Lu2BiSbO6 (space group R3) by r2SCAN+D4 -> average volume per atom 16.1 Å^3/atom